First-principles data

When Pt8Sn (#139) is calculated with DFT (r2SCAN), the magnetic moment is 0.00 μB/atom. We ran DFT (r2SCAN) on La2Pd2Sn (#127) and found that its magnetic moment is 0.00 μB/atom. When ZrMoGa4 (#12) is calculated with DFT (r2SCAN), the magnetic moment is 0.00 μB/atom. When KBaAlTe3 (#62) is calculated with r²SCAN+rVV10, the magnetic moment is 0.00 μB/atom. When IrOsSbTeS2 (#29) is calculated with r²SCAN+rVV10, the magnetic moment is 0.00 μB/atom. We ran DFT (r2SCAN) on Hf4SiN3 (P63/mmc) and found that its magnetic moment is 0.00 μB/atom. We ran r²SCAN+rVV10 on Ag2TeF6 (#136) and found that its magnetic moment is 0.00 μB/atom. When CuVMoO6 (#2) is calculated with r²SCAN+U+rVV10, the magnetic moment is 0.00 μB/atom. When NaW3Se3 (#176) is calculated with r²SCAN+rVV10, the magnetic moment is 0.00 μB/atom. When Cu2HgSnSe2S2 (#5) is calculated with hybrid DFT (HSE06), the magnetic moment is 0.00 μB/atom. When shandite Ni3Pb2S2 is calculated with DFT (r2SCAN), the magnetic moment is 0.00 μB/atom. When RbRh2HgSn5 (#140) is calculated with DFT (r2SCAN), the magnetic moment is 0.00 μB/atom. We ran hybrid DFT (HSE06) on Ga24IrB7N32 (#1) and found that its magnetic moment is 0.00 μB/atom. We ran r²SCAN+rVV10 on strontium disulfide (#205) and found that its magnetic moment is 0.00 μB/atom. When YbPtInGa (#62) is calculated with DFT (r2SCAN), the magnetic moment is 0.00 μB/atom. We ran DFT (r2SCAN) on Nd4C3O4 (P2/m) (remark: 4f moments left out) and found that its magnetic moment is 0.00 μB/atom. When Mg7Cd2O9 (#71) is calculated with DFT (r2SCAN), the magnetic moment is 0.00 μB/atom. When NaBa2La2Zn12 (I4/mmm) is calculated with DFT (r2SCAN), the magnetic moment is 0.00 μB/atom. When Hg2Ir2O7 (Fd-3m) is calculated with DFT (r2SCAN) (remark: the magnetic order is undecided), the magnetic moment is 0.11 μB/atom. We ran DFT-PBEsol on Be3Sc2Si6O18 (#192) and found that its magnetic moment is 0.00 μB/atom. We ran DFT (r2SCAN) on CaGa4O7 (#15) and found that its magnetic moment is 0.00 μB/atom. We ran DFT (r2SCAN) on Nd2Be2O5 (#15) (remark: 4f moments left out) and found that its magnetic moment is 0.00 μB/atom. When Rh6In3SbS4 (#10) is calculated with hybrid DFT (HSE06), the magnetic moment is 0.00 μB/atom. When HgIn14Se14 (R3) is calculated with DFT-PBEsol, the magnetic moment is 0.00 μB/atom. We ran r²SCANh on Cu16PdB16Se15S16 (#1) and found that its magnetic moment is 0.00 μB/atom. When NbVO5 (#85) is calculated with DFT (r2SCAN), the magnetic moment is 0.00 μB/atom. We ran DFT (r2SCAN) on CoGa4 (#166) and found that its magnetic moment is 0.00 μB/atom. We ran DFT (r2SCAN) on CuZn4S4Br (#198) and found that its magnetic moment is 0.00 μB/atom. When IrTa2O6 (#136) is calculated with DFT (r2SCAN), the magnetic moment is 0.00 μB/atom. When NaSbO3 (Fd-3m) is calculated with DFT (r2SCAN), the magnetic moment is 0.00 μB/atom. We ran DFT (r2SCAN) on pyrochlore thallium niobate and found that its magnetic moment is 0.00 μB/atom. When ScSiSe (#129) is calculated with r²SCAN+rVV10, the magnetic moment is 0.00 μB/atom.